Simulation summary

Boltzmann equation in r2SCAN, with Mg's mass set to 65.4 predicts that LiNbO3-type magnesium metastannate (temperature: 300, mass of: Mg, mass: 65.4) has a wave-like tunneling fraction of the lattice thermal conductivity at 300 K from the Boltzmann transport equation in r2SCAN with the mass of one element altered of 2.00 %, a four-phonon contribution to the total scattering rate of heat-carrying phonons at 300 K with one element's mass modified (BTE, r2SCAN) of 3.0 %, a mean free path above which phonons carry half of the heat at 300 K (Boltzmann transport equation, r²SCAN, altered mass for one element) of 118.3 nm, a κL along a at 300 K (BTE, r2SCAN, one element's mass modified) of 15.31 W/m·K, a b-axis lattice thermal conductivity at 300 K (BTE, r2SCAN) with the atomic mass of one element changed of 15.31 W/m·K and a c-axis lattice thermal conductivity at 300 K from the Boltzmann transport equation in r2SCAN with the atomic mass of one element altered of 18.13 W/m·K.
r2SCAN+rVV10 predicts that Bi2SeS2 (Pnma) has a formation energy from the elements of -0.45 eV per atom.
r2SCAN+D4 gives the (023) face of LaS5 (Cmcm, no. 63) (remark: perhaps lowered by a distortion) a surface energy σ of 0.11 J/m2.
DFT (r2SCAN) gives HfZr3O (P-1, no. 2) a volume per atom of 18.9 A^3/atom.
DFT (r2SCAN) predicts that the (100) face of KBaGdWO6 (F-43m, no. 216) has a surface energy σ of 1.08 J/m2.
DFT (r2SCAN) gives BaHfSi3O9 (P-6c2, no. 188) a lattice thermal conductivity along the a axis at 300 K from the Boltzmann transport equation with r2SCAN of 2.36 W/m·K, a κ_lat,b (300 K, BTE, r2SCAN) of 2.36 W/m·K, a c-axis lattice thermal conductivity at 300 K from the Boltzmann transport equation with r2SCAN of 3.71 W/m·K, a phonon mean free path at which the normalized cumulative κL reaches 0.5 (BTE with r2SCAN, T = 300 K) of 41.6 nm, an isotropic average of the lattice thermal conductivity tensor at 300 K without isotopic disorder (phonon Boltzmann equation, r2SCAN meta-GGA) of 2.85 W/m·K and a Γ_4ph/Γ_total of heat-carrying phonons at 300 K (r2SCAN, BTE) of 6.0 %.
r2SCAN+rVV10 predicts that the (20-1) face of Hg8In (C2/m, no. 12) has a work function φ of 4.24 eV.
r2SCAN+rVV10 predicts that the (01-15) face of Sb8Te3 (R-3m, no. 166) has a surface energy σ of 0.48 J/m2.